Simulation summary

Compound  Space group  Case  Theory  Calculated band gap [eV]  experimental value
ZrSnSi2O8  I-4  1 + 1 superlattice  DFT-LDA  3.19  -
SrPd2Al  Pmmn  -  SCAN  0.00  -
MnCoN2  P-4m2  1 + 1 superlattice  optB86b-vdW  0.00  -
Au4In4BiSb  P-3m1  1 + 1 superlattice  GGA-PBEsol  0.00  -
Sr2H2O2ClBr  P3m1  -  DD-RSH-CAM  7.59  -
Co2CuAl3  Cmmm  -  SOGGA  0.00  -
CaHfSb2  R-3m  -  r2SCAN-L  0.00  -
NbTe2  P-6m2  -  HSE06+D3(BJ)  0.00  NbTe2 (C2/m): band gap = 0 eV (a metal, no gap)
Ni4Si  I4/m  -  PBEsol+DMFT  0.00  -
ε-Fe3N  -  -  HSE06 hybrid DFT  0.00  -
Mn2AlGa  P4/mmm  -  r2SCAN meta-GGA  0.00  -
LiIr2Sn2  Pmmn  -  HSE06 hybrid DFT  0.00  -
CsAg2BrCl2  Cmcm  -  GGA-PBEsol  2.17  -
Pt10InPb  Pmmm  -  HSE06 hybrid DFT  0.00  -
Zn2SeS  P-4m2  4 + 4 superlattice  r2SCAN meta-GGA  2.11  -
GdInAl2  P4/mmm  -  HSE06 hybrid DFT  0.00  -